First-principles data

gas-phase reaction between PtCl₂(CO)₂ and GeH₃ yielding PtCl(CO)₂ and GeH₃Cl by abstraction / PW6B95-D3(BJ)//ωB97X-D3(BJ) (remark: the same calculation in ωB97M-V missed its lab check on activation energies; strong spin-orbit coupling is left out) / activation enthalpy at 298 K (from separated reactants, doublet path): -38.5 kJ/mol
the gas-phase reaction Hf(CH3O)(MeCp)2(CH3) + cyclo[OSiH2OSiH2OSiH2] → Hf(OSiH2OSiH2OSiH2OCH3)(MeCp)2(CH3), second reactant: a molecular model of a siloxane ring of three Si; surface modeled: silica / PW6B95-D3(BJ)//ωB97X-D3(BJ) (remark: not checked against measurements) / activation enthalpy at 298 K (from separated reactants, singlet path): -12.3 kJ/mol
protonolysis reaction WCl₃F₂(g) + HF(g) → WCl₂F₃(g) + HCl(g) / PW6B95-D3(BJ)//ωB97X-D3(BJ) (remark: the same calculation in ωB97M-V missed its lab check on activation energies; the saddle lies below the separated products; strong spin-orbit coupling is left out) / activation enthalpy at 298 K (from separated reactants, doublet path): -19.4 kJ/mol
ligand redistribution NbF₅(g) + BBr₃(g) → NbBrF₄(g) + BBr₂F(g) / ωB97M-V//ωB97X-D3(BJ) (remark: not checked against measurements) / activation enthalpy at 298 K (from separated reactants, singlet path): -6.0 kJ/mol
the gas-phase protolysis In(CH3)3 + HN(CH3)2 → In(N(CH3)2)(CH3)2 + CH4 / CCSD(T)//ωB97X-D3(BJ) (remark: the same calculation in ωB97M-V missed its lab check on activation energies; its basis overbinds saddles with such heavy atoms, so the barrier is probably too low) / activation enthalpy at 298 K (from separated reactants, singlet path): 49.1 kJ/mol
gas-phase abstraction Cu(hfac)(cod) + OH → Cu(cyclo[CH2CH2CHCHCH2CHCHCH])(hfac) + H2O, cod: 1,5-cyclooctadiene, hfac: hexafluoroacetylacetonate / PW6B95-D3(BJ)//ωB97X-D3(BJ) (remark: the same calculation in ωB97M-V missed its lab check on activation energies) / activation enthalpy at 298 K (from separated reactants, doublet path): -63.3 kJ/mol
gas-phase insertion Ti(CH3)2Cp2 + SiCl2 → Ti(SiCl2CH3)(CH3)Cp2 / PBE0-D3(BJ)//ωB97X-D3(BJ) (remark: the same calculation in ωB97M-V missed its lab check on activation energies) / activation enthalpy at 298 K (from separated reactants, singlet path): -19.4 kJ/mol
vapor-phase protonolysis of Zr(N(CH₃)₂)4 with CH₃OH, yielding Zr(N(CH₃)₂)3(CH₃O) + HN(CH₃)₂ / ωB97M-V//ωB97X-D3(BJ) (remark: this method missed its lab check on activation energies) / activation enthalpy at 298 K (from separated reactants, singlet path): -40.7 kJ/mol
gas-phase protolysis TaH3Cp2 + HCOOH → TaH3(HCOO)Cp + CpH / r²SCAN-D4//ωB97X-D3(BJ) (remark: the same calculation in ωB97M-V missed its lab check on activation energies; part of the path wasn't followed, so the barrier may be higher) / activation enthalpy at 298 K (from separated reactants, singlet path): 125.3 kJ/mol
the gas-phase protolysis MoI4 + HCl → MoClI3 + HI / r²SCAN-D4//ωB97X-D3(BJ) (remark: the same calculation in ωB97M-V missed its lab check on activation energies; part of the path wasn't followed, so the barrier may be higher) / activation enthalpy at 298 K (from separated reactants, triplet path): 39.3 kJ/mol
gas-phase protolysis YCp3 + HCl → YCp2Cl + CpH / ωB97M-V//ωB97X-D3(BJ) (remark: this method missed its lab check on activation energies) / activation enthalpy at 298 K (from separated reactants, singlet path): -5.3 kJ/mol
ligand redistribution MoF₅(g) + SiCl₄(g) → MoClF₄(g) + SiCl₃F(g) / PBE0-D3(BJ)//ωB97X-D3(BJ) (remark: not checked against measurements) / activation enthalpy at 298 K (from separated reactants, doublet path): 32.2 kJ/mol
protonolysis reaction Al(CH₃)Cl₂(g) + HCl(g) → AlCl₃(g) + CH₄(g) / CCSD(T)//ωB97X-D3(BJ) (remark: the same calculation in ωB97M-V missed its lab check on activation energies) / activation enthalpy at 298 K (from separated reactants, singlet path): 19.4 kJ/mol
protonolysis reaction SnCl₄(g) + PH₃(g) → Sn(PH₂)Cl₃(g) + HCl(g) / CCSD(T)//ωB97X-D3(BJ) (remark: the same calculation in ωB97M-V missed its lab check on activation energies; its basis overbinds saddles with such heavy atoms, so the barrier is probably too low) / activation enthalpy at 298 K (from separated reactants, singlet path): 122.4 kJ/mol
protonolysis reaction PtHCl(CO)₂(g) + H₂(g) → PtH₂(CO)₂(g) + HCl(g) / r²SCAN-D4//ωB97X-D3(BJ) (remark: the same calculation in ωB97M-V missed its lab check on activation energies) / activation enthalpy at 298 K (from separated reactants, singlet path): 113.5 kJ/mol
gas-phase formation of Nb(SiCl₃)I₄ and HI from NbI₅ and SiHCl₃ by silylation / PW6B95-D3(BJ)//ωB97X-D3(BJ) (remark: not checked against measurements) / activation enthalpy at 298 K (from separated reactants, singlet path): 82.9 kJ/mol